{"compound": "Ti5SiN8", "space_group": "I-4, #82", "system": "Al substitutional on Ti (site 1 of 2), 1 in 10", "method": "r2SCAN", "net spin moment of the cell [μB]": 0.952, "largest spin moment on one atom [μB]": 0.063}
{"compound": "LuNaS2", "space_group": "R-3m, #166", "system": "Bi substitutional on S, 1 in 14", "method": "r2SCAN", "net spin moment of the cell [μB]": 1, "largest spin moment on one atom [μB]": 0.326}
{"compound": "LaY3O6", "space_group": "P3m1", "system": "Zr substituting for Y (site 1 of 3), 1 in 12", "method": "PBEsol", "remark": "doubtful", "net spin moment of the cell [μB]": 0.354, "largest spin moment on one atom [μB]": 0.034}
{"compound": "VHfO4", "space_group": "Pmn21, #31", "system": "W substitutional on vanadium, 1 in 4", "method": "r2SCAN", "net spin moment of the cell [μB]": 5, "largest spin moment on one atom [μB]": 1.665}
{"compound": "InSc2Y2N5", "space_group": "I4/mmm, #139", "system": "C substitutional on N (next to 5 Sc and 1 Y), 20% C", "method": "WC", "remark": "doubtful", "net spin moment of the cell [μB]": 0.427, "largest spin moment on one atom [μB]": 0.277}
{"compound": "Hg2SiO4", "space_group": "Fddd, #70", "system": "Sb substitutional on Si, 1 in 4", "method": "PBE+D3(BJ)", "remark": "doubtful", "net spin moment of the cell [μB]": 0.153, "largest spin moment on one atom [μB]": 0.010}
{"compound": "CuLaOS", "space_group": "Cmme, #67", "system": "Mg substitutional on Cu, under +0.5% of biaxial strain in the (110) plane, 25% Mg", "method": "PBE", "remark": "doubtful: the moment doesn't fit the electron count, so bands are partly filled on this k-mesh", "net spin moment of the cell [μB]": 0.590, "largest spin moment on one atom [μB]": 0.036}
{"compound": "SnHfS2Se2", "space_group": "P3m1, #156", "system": "F substitutional on S (next to 3 Hf), 1 in 8", "method": "r2SCAN+D3(BJ)", "remark": "doubtful", "net spin moment of the cell [μB]": 0.250, "largest spin moment on one atom [μB]": 0.024}
{"compound": "Re2MoSe4", "space_group": "P1, #1", "system": "Ru substitutional on Re (site 2 of 4), 1 in 8", "method": "LDA", "remark": "doubtful: the moment doesn't fit the electron count, so bands are partly filled on this k-mesh", "net spin moment of the cell [μB]": 0.732, "largest spin moment on one atom [μB]": 0.282}
{"compound": "Ba3Zr2O7", "space_group": "I4/mmm", "system": "neutral Ba vacancy (9-fold site), 24-atom cell", "method": "PBEsol", "net spin moment of the cell [μB]": 2.001, "largest spin moment on one atom [μB]": 0.265}
{"compound": "C15 ZrFe2", "space_group": "Fd-3m", "system": "neutral Fe vacancy, 24-atom cell", "method": "PBEsol", "remark": "doubtful", "net spin moment of the cell [μB]": 19.21}
{"compound": "ordered MoS0.75Te1.25", "space_group": "Pm, #6", "system": "neutral Mo self-interstitial, 24-atom cell", "method": "LDA", "remark": "doubtful: the moment doesn't fit the electron count, so bands are partly filled on this k-mesh", "net spin moment of the cell [μB]": 1.692, "largest spin moment on one atom [μB]": 1.092}
{"compound": "Mg2AsI", "space_group": "R3m", "system": "neutral Mg vacancy (4-fold site), 28-atom cell", "method": "HSEsol", "remark": "doubtful", "net spin moment of the cell [μB]": 2}
{"compound": "CdF2", "system": "neutral missing Cd atom in a sheet, 36-atom cell", "method": "PBE", "net spin moment of the cell [μB]": 2, "largest spin moment on one atom [μB]": 0.118}
{"compound": "Al2ScN3", "space_group": "P-3m1, #164", "system": "S substitutional on N (next to 1 Al and 4 Sc), 1 in 18", "method": "SCAN", "remark": "doubtful: the moment doesn't fit the electron count, so bands are partly filled on this k-mesh", "net spin moment of the cell [μB]": 0.750, "largest spin moment on one atom [μB]": 0.100}
{"compound": "ordered Ga0.5Al1.5O3", "space_group": "R3, #146", "system": "Hg substitutional on Ga, 1 in 4", "method": "PW91", "net spin moment of the cell [μB]": 1, "largest spin moment on one atom [μB]": 0.162}
{"compound": "BiSbTe3", "system": "neutral Sb on the Te site (next to 4 Bi and 2 Sb) in a sheet, 20-atom cell", "method": "SCAN", "remark": "doubtful", "net spin moment of the cell [μB]": 0.333, "largest spin moment on one atom [μB]": 0.034}
{"compound": "In2Si2O7", "space_group": "C2/m", "system": "Bi substituting for Si, 1 in 6", "method": "r2SCAN+D3(BJ)", "net spin moment of the cell [μB]": 1, "largest spin moment on one atom [μB]": 0.256}
{"compound": "InSbNi2O6", "space_group": "R3, #146", "system": "Zn substitutional on Ni (site 1 of 2), 25% Zn", "method": "r2SCAN+rVV10", "remark": "not the ground state", "net spin moment of the cell [μB]": 6, "largest spin moment on one atom [μB]": 1.679}
{"compound": "GaAl2PAs2", "space_group": "P3m1", "system": "neutral Ga vacancy, 24-atom cell", "method": "r2SCAN", "remark": "doubtful", "net spin moment of the cell [μB]": 0.924}
{"compound": "ordered W0.25Mo0.75S2", "space_group": "Pmm2, #25", "system": "neutral Mo on the S site (site 3 of 4), 24-atom cell", "method": "rev-vdW-DF2", "net spin moment of the cell [μB]": 2.001, "largest spin moment on one atom [μB]": 1.601}
{"compound": "AlFeBi2O6", "space_group": "R3, #146", "system": "Ti substitutional on Bi (site 1 of 2), 1 in 8", "method": "PBEsol", "net spin moment of the cell [μB]": 19, "largest spin moment on one atom [μB]": 3.895}
{"compound": "ordered Mg0.75Zn0.25O", "space_group": "P3m1, #156", "system": "Au substitutional on Zn, 1 in 4", "method": "r2SCAN", "net spin moment of the cell [μB]": 0.999, "largest spin moment on one atom [μB]": 0.352}
{"compound": "BaB6", "space_group": "R-3m, #166", "system": "neutral missing B atom, under +3% of biaxial strain in the (111) plane, 28-atom cell", "method": "LAK", "remark": "doubtful", "net spin moment of the cell [μB]": 0.225, "largest spin moment on one atom [μB]": 0.215}